Simulation summary

Formula; Theory; Remark; Thermochemical onset at 0 K [eV]
dissociative electron capture by InF(OH)2 in the gas phase giving InF(OH) + OH⁻; r2SCAN-D4//ωB97X-D3(BJ); not checked against measurements; 1.68